First-principles data

Within r2SCAN+rVV10, a freestanding (001)-oriented monoclinic ZrO₂ (P21/c) thin film with a thickness of 6 cation layers (with 3 adsorbed H₂O per face in a 27 Å² surface unit cell) (remark: not checked against measurements; some molecules are loosely bound and turn easily; sensitive to the arrangement of H) is found to have a mean metal–ligand bond distance ⟨d⟩ in metal layer 1 numbered from the termination with the higher vacuum level of 2.142 Å, a mean metal–ligand bond distance ⟨d⟩ in metal layer 2 numbered from the termination with the higher vacuum level of 2.143 Å, a mean metal–ligand bond distance ⟨d⟩ in metal layer 3 numbered from the termination with the higher vacuum level of 2.144 Å, a mean metal–ligand bond distance ⟨d⟩ in metal layer 4 numbered from the termination with the higher vacuum level of 2.144 Å, a mean metal–ligand bond distance ⟨d⟩ in metal layer 5 numbered from the termination with the higher vacuum level of 2.144 Å and a mean metal–ligand bond distance ⟨d⟩ in metal layer 6 numbered from the termination with the higher vacuum level of 2.155 Å.
Within r2SCAN+rVV10, a polar o-phase (Pca21) Hf₀.₅Zr₀.₅O₂ (100) film with 6 layers of metal ions and vacuum on both sides (polar c axis, alternating Hf/Zr planes, 1 × (O → NH) per 26 Å² surface cell on each side) (remark: not checked against measurements) is found to have an average nearest-neighbour bond length in cation plane 1 starting from the polarisation's positive face of 2.068 Å, an average nearest-neighbour bond length in cation plane 2 starting from the polarisation's positive face of 2.117 Å, an average nearest-neighbour bond length in cation plane 3 starting from the polarisation's positive face of 2.129 Å, an average nearest-neighbour bond length in cation plane 4 starting from the polarisation's positive face of 2.129 Å, an average nearest-neighbour bond length in cation plane 5 starting from the polarisation's positive face of 2.119 Å and an average nearest-neighbour bond length in cation plane 6 starting from the polarisation's positive face of 2.067 Å.
a slab model of the tetragonal HfO₂ (112) surface (P42/nmc, free-standing, 8 cation layers) (indexed with a = 3.6 Å, b = 3.6 Å, c = 5.2 Å, 1 × (O → 2 Cl) per 36 Å² surface cell on each side) was studied in r2SCAN+rVV10 (remark: not checked against measurements; it may have no barrier to the lower form; only metastable), where its average nearest-neighbour bond length in cation plane 1 counted inwards from the surface (mean of upper and lower faces) equals 2.164 Å, its average nearest-neighbour bond length in cation plane 2 counted inwards from the surface (mean of upper and lower faces) equals 2.099 Å, its average nearest-neighbour bond length in cation plane 3 counted inwards from the surface (mean of upper and lower faces) equals 2.165 Å and its average nearest-neighbour bond length in cation plane 4 counted inwards from the surface (mean of upper and lower faces) equals 2.135 Å.